compound & space group & functional & shear modulus (VRH average) [GPa] & Young's modulus (Voigt–Reuss–Hill average) [GPa] \\
\hline
Pd3PtGe2Sn2 & Pm & SevenNet-l3i5 (machine-learned potential) & 20.35 & 57.45 \\